First-principles data

An In atom (bonded to 6 O; 3.53 Å from the defect) at interstitial H (charge +1; as a hydroxyl; nearest metals Zn at 2.4 Å, In at 2.4 Å, In at 2.7 Å, In at 2.8 Å and In at 3.0 Å) in amorphous 4:2:3 indium-gallium-zinc oxide was studied in r2SCAN (remark: not checked against measurements; a learned potential made the glass; without the cell's charged background, about 0.2 eV higher per unit of positive charge; with the core hole its sign may differ), where its initial-state contribution to the In 1s binding energy shift from the average over In atoms in the defect-free film equals -0.10 eV and its initial-state ΔBE(In 1s) vs. the same atom without the defect equals 0.10 eV.

the gas-phase dissociative electron attachment e⁻ + hfac → CF3C(O)CHCO + CF3⁻ (parent molecule: the neutral radical of the hexafluoroacetylacetonato ligand) was studied in PBE0-D3(BJ)//ωB97X-D3(BJ) (remark: not checked against measurements), where its reaction threshold energy from thermochemistry at 0 K equals -0.58 eV.

Sn on As's site in zinc-blende AlAs [F-43m] (charge -1) was studied in HSE06, where its diagonal element of the isotropic on-site force-constant matrix of Sn equals 11.7 eV/Å².

Within transition-state theory on optB88-vdW//r2SCAN+rVV10, (2,4-dimethylpentadienyl)(ethylcyclopentadienyl)ruthenium adsorbed on a full inhibitor layer of trimethoxy(propyl)silane (bound by Si(nPr)(OMe)3 → SiC6H15O3* + ½ H2; 1.9 per nm²) on bare Ru(0001) slab (1.57 nm² cell) (remark: not checked against measurements; with estimated vibrations) is found to have an activation energy of non-dissociative desorption at 250 °C (Arrhenius) of 0.80 eV, a log10 of the rate coefficient for molecular desorption in s⁻¹ at 150 °C of 9.3, a log10 of the rate coefficient for molecular desorption in s⁻¹ at 250 °C of 11.2 and a log10 of the rate coefficient for molecular desorption in s⁻¹ at 350 °C of 12.4.

Within r2SCAN, C at the N position in aluminum nitride (in its lowest form at each charge) (remark: not checked against measurements) is found to have a defect relaxation volume in charge state +1 at EF = E_VBM of 4.6 Å^3, a trace of the relaxation volume tensor for q = +1, EF at the CBM of 11.4 Å^3, a formation energy shift per percent of tensile biaxial (001) strain, q = +1, at EF = EV of -30 meV/%, a dE_f/dε for uniaxial stress ∥ [100] (ε > 0 in tension, q = +1, EF = E_VBM, min. over orientations) of -32 meV/% and a maximum strain derivative of the defect formation energy over orientations, uniaxial tension along [100], charge state +1, Fermi level at the VBM of 31 meV/%.

Within HISS, Ni at the Si position in 3C-silicon carbide (net spin 2 μB at charge 0 and 3 μB at charge -1) (remark: such values missed their lab check) is found to have a vertical emission energy for radiative electron capture at charge state 0 of 1.38 eV, a vertical absorption energy for exciting an electron from the defect at charge -1 to the conduction band of 1.96 eV, a vertical transition energy for radiative hole capture, initial charge state -1 of 0.80 eV and a vertical excitation energy from the VBM to the defect level, initial charge state 0 of 1.37 eV.

Within DD-PBE0 on HSE06 geometries, interstitial P in gallium phosphide (charge 0, spin 1/2, about Cs symmetry, nucleus: Ga with 4 P at 2.36 to 2.37 Å, 5.42 Å from the atom with the most spin, mean of 2 alike) (remark: the isotropic part lacks core polarization) is found to have an A_iso(⁶⁹Ga) of 24.8 MHz and an anisotropic part (A∥ − a_iso)/2 of the ⁶⁹Ga hyperfine interaction of 3.02 MHz.

Within ωB97M-V without VV10//ωB97X-D3(BJ), gaseous FeCp(CO)2 (name: dicarbonyl(cyclopentadienyl)iron) (remark: not checked against measurements) is found to have a static electronic polarizability (αxx + αyy + αzz)/3 of 16.3 Å^3.

Interstitial Ni in diamond-cubic Ge [Fd-3m] (in the lowest form on its migration path) was studied in HSE06 (remark: the same calculation in r2SCAN missed its lab check), where its minimum principal component of the elastic dipole tensor for q = 0 (positive = expansive) equals 2.3 eV, its intermediate eigenvalue of the elastic dipole tensor in charge state 0 (positive for lattice expansion) equals 2.3 eV and its largest eigenvalue of the defect force-dipole tensor at charge 0 (positive when the defect expands the lattice) equals 4.7 eV.

Within r2SCAN+rVV10, the etch step *Hf + *OH + HF(g) + H2O(g) → *Hf-F + H2O(g) + H2O(g) (HF turning OH into H2O, with H2O as the proton's relay) on OH-terminated a-HfO2, 6.7 OH/nm² (1.19 nm² cell) (remark: one patch of a glass that a learned potential made) is found to have a lower bound on the magnitude of the transition-state imaginary frequency of 474 1/cm.

the gas-phase ion-pair formation e⁻ + Te(iPr)2 → Te(iPr)⁻ + iPr⁺ + e⁻ was studied in ωB97M-V//ωB97X-D3(BJ) (remark: not checked against measurements), where its reaction threshold energy from thermochemistry at 0 K equals 7.54 eV.

Within PBEsol + Boltzmann transport with a constant mean free path, the lutetium platinum boride LuPt2B [P6_222, #180] (r2SCAN structure) (remark: not checked against measurements) is found to have a transverse orbital magnetoresistance Δρ/ρ at Bλ = 100 T nm (averaged over three axes) of 2.7 %, a transverse orbital magnetoresistance Δρ/ρ at Bλ = 1000 T nm (averaged over three axes) of 100 %, an orbital magnetoresistance with field parallel to current (average of three axes, B times mean free path = 100 T nm) of 0.95 % and an orbital magnetoresistance with field parallel to current (average of three axes, B times mean free path = 1000 T nm) of 17 %.

Within r2SCAN, a Ga atom (bonded to 4 O; 3.25 Å from the defect) at an O vacancy (charge 0; the missing O was bonded to 2 In and 2 Zn; nearest metals Zn at 1.7 Å, In at 2.0 Å, Zn at 2.3 Å, In at 2.5 Å and In at 3.2 Å) in amorphous 3:1:2 indium-gallium-zinc oxide (remark: not checked against measurements; a learned potential made the glass; it may ionize in a larger cell; with the core hole its sign may differ) is found to have an initial-state contribution to the Ga 1s binding energy shift from the average over Ga atoms in the defect-free film of 0.12 eV and an initial-state ΔBE(Ga 1s) vs. the same atom without the defect of 0.15 eV.

Within PBEsol, Ti-doped orthorhombic Pbcn HfO2 with 6.25% of cation sites doped (clamped to the polar phase's (001) plane at -1% biaxial strain, in its own lowest orientation, one quasi-random Hf30Ti2O64 cell) (remark: not checked against measurements) is found to have a shortest cell edge in the pseudocubic setting of 4.949 Å, an intermediate pseudo-cubic cell parameter of 5.167 Å and a maximum pseudocubic lattice parameter of 5.653 Å.

an extra Ca atom in amorphous Si4O5N2 (Fermi level at mid-gap) was studied in r2SCAN+rVV10 on r2SCAN geometries (remark: not checked against measurements; a learned potential made the glass; no lower charge was tried), where its equilibrium charge state equals 0.00 e.

Within B2GP-PLYP-D3(BJ)//ωB97X-D3(BJ), the gas-phase dissociation Mo(CO)5(PMe3) → Mo(CO)4(PMe3) + CO (remark: not checked against measurements) is found to have a dissociation energy at 0 K of 1.82 eV.

Hf/N-terminated HfN(100) with an adlayer of F atoms (1.03 nm² cell) was studied in RPBE//rev-vdW-DF2 (remark: not checked against measurements; the surface itself rearranges; the program warned about an electronic state), where its mean reaction energy per adsorbate for forming the adlayer from F2(g), at 13.6 nm⁻² equals -4.27 eV and its mean reaction energy per adsorbate for forming the adlayer from F2(g), at 15.6 nm⁻² equals -4.14 eV.

the aqueous-phase reaction SiH(GeH3)2-SiH3 + OH⁻ (Si–Si cleavage, SiGe cluster model) (3 further explicit waters, etchant at 1 mol/L, associative path) was studied in LC-ωPBE-D3(BJ)/SMD//B3LYP-D4 (remark: this method missed its lab check; the change with temperature is unreliable), where its log10 of the per-bond transition state theory rate in s⁻¹ at 80 °C in 1 M etchant equals -0.8.

the reaction Rh(Cp)* → Rh(cyclo[CCHCHCHCH])* + H* on Rh(111) was studied in RPBE//rev-vdW-DF2 (remark: this method puts whole depositions too far uphill), where its reaction energy for separately adsorbed reactants and products equals 0.65 eV.

Si–O bond cleavage in Si(OSiH3)3-OH (a cluster model of SiO2) by HF2⁻ in aqueous solution (3 further explicit waters, etchant at 1 mol/L, associative path) was studied in ωB97M-V/C-PCM//B3LYP-D4 (remark: this method missed its lab check), where its ΔG(separated reactants → reactant complex) at 25 °C equals 27.2 kJ mol⁻¹, its ΔG(separated reactants → TS1) for Si-F formation with 2 H transfers at 25 °C equals 49.4 kJ mol⁻¹, its free-energy difference at 25 °C (first intermediate, an adduct, minus separated reactants) equals 35.5 kJ mol⁻¹, its relative Gibbs energy of TS2 (2 H transfers, 25 °C, separated reactants = 0) equals 48.7 kJ mol⁻¹, its ΔG(separated reactants → adduct Int2) at 25 °C equals 34.6 kJ mol⁻¹ and its Gibbs free energy of TS3 (Si-O bond cleavage) relative to the separated reactants at 25 °C equals 52.3 kJ mol⁻¹.

Within r2SCAN, a B interstitial in zinc-blende Si0.5Ge0.5 (an ordered alloy, net spin 1 μB at charge 0 and 0 μB at charge -1, in a metastable form at charge 0) (remark: one charge is never the lowest (negative U); from an extrapolated curve; such values missed their lab check) is found to have a reorganisation energy λ for q = 0, starting at the q = -1 equilibrium geometry of 0.23 eV and a Huang–Rhys factor in charge state 0, starting from the geometry of charge state -1 of 21.

B bound to the Ru vacancy in ruthenium aluminide [Pm-3m, #221] (B next to 7 Ru and 1 Al, one Al atom moved from its own site to a site of Ru, including the vacancy's formation, B taken from B2H6 with release of H2, removed Ru referred to the pure element) was studied in r2SCAN+rVV10 on rescaled r2SCAN geometries (remark: not checked against measurements), where its heat of solution without zero-point correction equals 1.86 eV and its heat of solution with the ZPE correction calculated in r2SCAN equals 1.47 eV.

MoOCl4 adsorbed on adsorbate-free (010) face of NiSi (Miller indices referred to the Pnma cell with b shortest) (1.13 nm² cell) was studied in transition-state theory on rev-vdW-DF2//r2SCAN+rVV10 (remark: not checked against measurements; the slab has a lower form), where its activation energy of non-dissociative desorption at 250 °C (Arrhenius) equals 3.53 eV, its log10 of the rate coefficient for molecular desorption in s⁻¹ at 150 °C equals -24.3, its log10 of the rate coefficient for molecular desorption in s⁻¹ at 250 °C equals -16.2, its log10 of the rate coefficient for molecular desorption in s⁻¹ at 350 °C equals -10.8 and its log10 of the rate coefficient for molecular desorption in s⁻¹ at 450 °C equals -6.9.

SiH3(NEt2) adsorbed on hydroxylated anatase TiO2(001), with 4.7 terminal OH per nm² (coverage 0.78 per nm², intact) was studied in HSE06-D3//r2SCAN+rVV10 (remark: not checked against measurements; the real surface's reconstruction is left out; at best metastable, as a reacted form is lower in r2SCAN+rVV10), where its adsorption energy, defined as E(adsorbate/surface) − E(surface) − E(free adsorbate) equals -0.95 eV.